{"formula": "magnesium indium aluminum sulfide (MgInAlS4)", "sg": "I-4, no. 82", "xc": "a fit to the RPA's screening (on r²SCAN's bands)", "inverse range of the screening [Å⁻¹]": 1.21}